Simulation summary

Ga2O3 in the amorphous state, Ga atom (neighbours O at 1.88, 1.90 and 1.92 Å; H at 1.71 Å; nearest metal Ga at 3.10 Å; 1.71 Å from the defect) at an O vacancy holding one H (charge 0; as H on metal; the missing O was bonded to 3 Ga; nearest metals Ga at 1.8 Å, Ga at 1.8 Å, Ga at 1.9 Å, Ga at 3.1 Å and Ga at 3.7 Å) / DFT-r2SCAN (remark: not checked against measurements; a learned potential made the glass; this method's Ga and In couplings were 30 to 70% too small in two measured radicals; the isotropic part lacks core polarization; this form is never the stable one in HSE06) / ⁶⁹Ga isotropic HFC constant 246 MHz / ⁶⁹Ga principal hyperfine coupling (smallest in magnitude) 225 MHz / intermediate-magnitude principal component of the gallium-69 hyperfine interaction 229 MHz / ⁶⁹Ga hyperfine principal value (largest in magnitude) 284 MHz
amorphous gallium-zinc oxide (5:1 Ga:Zn), Ga atom (neighbours O at 1.85, 1.89 and 1.91 Å; nearest metal Ga at 3.04 Å; 1.89 Å from the defect) with the most spin in its sphere at an O vacancy (charge +1; the missing O was bonded to 2 Ga and 1 Zn; nearest metals Ga at 1.9 Å, Ga at 2.0 Å, Zn at 2.5 Å, Ga at 3.0 Å and Ga at 3.2 Å) / LAK on r2SCAN geometries (remark: not checked against measurements; a learned potential made the glass; the isotropic part lacks core polarization; this form is never the stable one in HSE06) / ⁶⁹Ga isotropic HFC constant 2009 MHz / ⁶⁹Ga principal hyperfine coupling (smallest in magnitude) 1945 MHz / intermediate-magnitude principal component of the gallium-69 hyperfine interaction 1950 MHz / ⁶⁹Ga hyperfine principal value (largest in magnitude) 2130 MHz
amorphous In-Ga-Zn oxide (In:Ga:Zn = 1:4:1), Ga atom (neighbours O at 1.84, 1.85, 1.86 and 1.90 Å; nearest metal Ga at 3.13 Å; 3.4 Å from the defect) at interstitial H (charge 0; as a hydroxyl; nearest metals Ga at 2.1 Å, Ga at 2.4 Å, Zn at 2.4 Å, Ga at 2.6 Å and Ga at 3.3 Å) / DFT-r2SCAN (remark: not checked against measurements; a learned potential made the glass; it may ionize in a larger cell; this method's Ga and In couplings were 30 to 70% too small in two measured radicals; the isotropic part lacks core polarization; this form is never the stable one in HSE06) / ⁶⁹Ga isotropic HFC constant 43.0 MHz / ⁶⁹Ga principal hyperfine coupling (smallest in magnitude) 42.2 MHz / intermediate-magnitude principal component of the gallium-69 hyperfine interaction 42.8 MHz / ⁶⁹Ga hyperfine principal value (largest in magnitude) 44.1 MHz
In-Ga-Zn oxide (amorphous, 1:2:1 metal atomic ratio), Ga atom (neighbours O at 1.82, 1.83 and 1.84 Å; nearest metal Zn at 2.79 Å; 1.87 Å from the defect) with the most spin in its sphere at an O vacancy (charge +1; the missing O was bonded to 1 In, 2 Ga and 1 Zn; nearest metals Ga at 1.9 Å, Zn at 2.0 Å, In at 2.3 Å, Ga at 2.5 Å and Ga at 3.1 Å) / HSE06 on r2SCAN geometries (remark: not checked against measurements; a learned potential made the glass; this method's Ga and In couplings were 30 to 70% too small in two measured radicals; the isotropic part lacks core polarization; this form is never the stable one in HSE06) / ⁶⁹Ga isotropic HFC constant 757 MHz / ⁶⁹Ga principal hyperfine coupling (smallest in magnitude) 709 MHz / intermediate-magnitude principal component of the gallium-69 hyperfine interaction 710 MHz / ⁶⁹Ga hyperfine principal value (largest in magnitude) 852 MHz
amorphous gallium-zinc oxide (1:1 Ga:Zn), Ga atom (neighbours O at 1.77 and 1.83 Å; H at 1.75 Å; nearest metal Zn at 2.62 Å; 1.63 Å from the defect) with the most spin in its sphere at an O vacancy holding one H (charge 0; as H on metal; the missing O was bonded to 2 Ga and 1 Zn; nearest metals Ga at 1.6 Å, Ga at 1.9 Å, Zn at 2.5 Å, Zn at 3.0 Å and Zn at 3.3 Å) / LAK on r2SCAN geometries (remark: not checked against measurements; a learned potential made the glass; the isotropic part lacks core polarization; this form is never the stable one in HSE06) / ⁶⁹Ga isotropic HFC constant 2093 MHz / ⁶⁹Ga principal hyperfine coupling (smallest in magnitude) 2010 MHz / intermediate-magnitude principal component of the gallium-69 hyperfine interaction 2018 MHz / ⁶⁹Ga hyperfine principal value (largest in magnitude) 2252 MHz
In-Ga-Zn oxide (amorphous, 3:2:1 metal atomic ratio), Ga atom (neighbours O at 1.85, 1.86 and 1.90 Å; nearest metal Ga at 3.03 Å; 2.02 Å from the defect) with the most spin in its sphere at an O vacancy holding two H (charge +1; as H2; the missing O was bonded to 2 In, 1 Ga and 1 Zn; nearest metals Ga at 2.0 Å, Zn at 2.6 Å, In at 2.8 Å, In at 3.1 Å and In at 3.6 Å) / HSE06 on r2SCAN geometries (remark: not checked against measurements; a learned potential made the glass; it may ionize in a larger cell; this method's Ga and In couplings were 30 to 70% too small in two measured radicals; the isotropic part lacks core polarization; this form is never the stable one in HSE06) / ⁶⁹Ga isotropic HFC constant 2793 MHz / ⁶⁹Ga principal hyperfine coupling (smallest in magnitude) 2716 MHz / intermediate-magnitude principal component of the gallium-69 hyperfine interaction 2719 MHz / ⁶⁹Ga hyperfine principal value (largest in magnitude) 2945 MHz
In-Ga-Zn oxide (amorphous, 3:1:1 metal atomic ratio), Ga atom (neighbours O at 1.87, 1.91 and 1.96 Å; nearest metal Ga at 2.89 Å; 1.64 Å from the defect) with the most spin in its sphere at an O vacancy holding one H (charge 0; as H on metal; the missing O was bonded to 3 In and 1 Ga; nearest metals Ga at 1.6 Å, In at 2.3 Å, In at 2.5 Å, In at 3.6 Å and Ga at 3.8 Å) / LAK on r2SCAN geometries (remark: not checked against measurements; a learned potential made the glass; it may ionize in a larger cell; the isotropic part lacks core polarization; this form is never the stable one in HSE06) / ⁶⁹Ga isotropic HFC constant 3641 MHz / ⁶⁹Ga principal hyperfine coupling (smallest in magnitude) 3579 MHz / intermediate-magnitude principal component of the gallium-69 hyperfine interaction 3581 MHz / ⁶⁹Ga hyperfine principal value (largest in magnitude) 3764 MHz
amorphous InGaZnO4, Ga atom (neighbours O at 1.84, 1.84 and 1.85 Å; nearest metal Ga at 2.98 Å; 1.76 Å from the defect) with the most spin in its sphere at an O vacancy (charge +1; the missing O was bonded to 2 Ga and 1 Zn; nearest metals Ga at 1.8 Å, Ga at 1.8 Å, Zn at 2.4 Å, Ga at 3.9 Å and In at 3.9 Å) / HSE06 on r2SCAN geometries (remark: not checked against measurements; a learned potential made the glass; this method's Ga and In couplings were 30 to 70% too small in two measured radicals; the isotropic part lacks core polarization; this form is never the stable one in HSE06) / ⁶⁹Ga isotropic HFC constant 835 MHz / ⁶⁹Ga principal hyperfine coupling (smallest in magnitude) 777 MHz / intermediate-magnitude principal component of the gallium-69 hyperfine interaction 782 MHz / ⁶⁹Ga hyperfine principal value (largest in magnitude) 944 MHz
amorphous In-Ga oxide (In:Ga = 1:5), Ga atom (neighbours O at 1.81, 1.85, 1.85 and 1.87 Å; nearest metal Ga at 3.03 Å; 4.96 Å from the defect) at an O vacancy holding one H (charge 0; as H on metal; the missing O was bonded to 1 In and 3 Ga; nearest metals Ga at 1.9 Å, Ga at 2.1 Å, In at 2.3 Å, Ga at 2.3 Å and In at 3.5 Å) / LAK on r2SCAN geometries (remark: not checked against measurements; a learned potential made the glass; it may ionize in a larger cell; the isotropic part lacks core polarization; this form is never the stable one in HSE06) / ⁶⁹Ga isotropic HFC constant 123 MHz / ⁶⁹Ga principal hyperfine coupling (smallest in magnitude) 118 MHz / intermediate-magnitude principal component of the gallium-69 hyperfine interaction 119 MHz / ⁶⁹Ga hyperfine principal value (largest in magnitude) 133 MHz
In-Ga-Zn oxide (amorphous, 1:3:2 metal atomic ratio), Ga atom (neighbours O at 1.81, 1.83, 1.88 and 1.91 Å; nearest metal Zn at 2.85 Å; 4.44 Å from the defect) at an O vacancy (charge +1; the missing O was bonded to 1 Ga and 3 Zn; nearest metals Zn at 1.4 Å, Ga at 1.6 Å, Ga at 3.2 Å, Zn at 3.2 Å and Ga at 3.6 Å) / LAK on r2SCAN geometries (remark: not checked against measurements; a learned potential made the glass; the isotropic part lacks core polarization; this form is never the stable one in HSE06) / ⁶⁹Ga isotropic HFC constant 24.2 MHz / ⁶⁹Ga principal hyperfine coupling (smallest in magnitude) 22.4 MHz / intermediate-magnitude principal component of the gallium-69 hyperfine interaction 22.9 MHz / ⁶⁹Ga hyperfine principal value (largest in magnitude) 27.4 MHz
In-Ga-Zn oxide (amorphous, 1:3:6 metal atomic ratio), Ga atom (neighbours O at 1.82, 1.86, 1.88 and 1.91 Å; nearest metal Ga at 2.97 Å; 5.14 Å from the defect) at an O vacancy holding one H (charge 0; as H on metal; the missing O was bonded to 2 Ga and 2 Zn; nearest metals Zn at 1.8 Å, Zn at 2.2 Å, Ga at 2.7 Å, Ga at 3.1 Å and Ga at 3.4 Å) / LAK on r2SCAN geometries (remark: not checked against measurements; a learned potential made the glass; the isotropic part lacks core polarization; this form is never the stable one in HSE06) / ⁶⁹Ga isotropic HFC constant 32.5 MHz / ⁶⁹Ga principal hyperfine coupling (smallest in magnitude) 30.6 MHz / intermediate-magnitude principal component of the gallium-69 hyperfine interaction 31.0 MHz / ⁶⁹Ga hyperfine principal value (largest in magnitude) 36.0 MHz
amorphous indium-gallium oxide (3:1 In:Ga), Ga atom (neighbours O at 1.81, 1.84 and 1.89 Å; nearest metal In at 2.95 Å; 1.78 Å from the defect) with the most spin in its sphere at an O vacancy (charge +1; the missing O was bonded to 3 In and 1 Ga; nearest metals Ga at 1.8 Å, In at 2.3 Å, In at 2.4 Å, In at 3.2 Å and In at 3.7 Å) / HSE06 on r2SCAN geometries (remark: not checked against measurements; a learned potential made the glass; it may ionize in a larger cell; this method's Ga and In couplings were 30 to 70% too small in two measured radicals; the isotropic part lacks core polarization; this form is never the stable one in HSE06) / ⁶⁹Ga isotropic HFC constant 1477 MHz / ⁶⁹Ga principal hyperfine coupling (smallest in magnitude) 1422 MHz / intermediate-magnitude principal component of the gallium-69 hyperfine interaction 1424 MHz / ⁶⁹Ga hyperfine principal value (largest in magnitude) 1586 MHz